First-principles data

We ran rev-vdW-DF2 on a 5-layer stack of WSe2 in AbA CaC AbA CaC AbA stacking (sites lettered from the bottom, anions in capitals) (remark: not checked against measurements) and found that its out-of-plane distance between the interfacial atomic planes of layers 1 and 2 from the bottom is 3.186 Å, its out-of-plane distance between the interfacial atomic planes of layers 2 and 3 from the bottom is 3.186 Å, its out-of-plane distance between the interfacial atomic planes of layers 3 and 4 from the bottom is 3.186 Å and its out-of-plane distance between the interfacial atomic planes of layers 4 and 5 from the bottom is 3.186 Å.

When MoSe₂ (bottom)/MoSe₂ (middle)/WSe₂ (top) in AbA CaC AbA registry (stacking sequence read from the bottom up, capital letters denote anions, lattice-matched by strain) is calculated with DFT-LDA (remark: not checked against measurements), the out-of-plane distance between the interfacial atomic planes of layers 1 and 2 from the bottom is 3.042 Å and the out-of-plane distance between the interfacial atomic planes of layers 2 and 3 from the bottom is 3.069 Å.